Compound  Space group  Method  Bulk modulus [GPa]  experiment
Pt  Fm-3m  DFT-PBE  253  bulk modulus 276.4 GPa (300 K)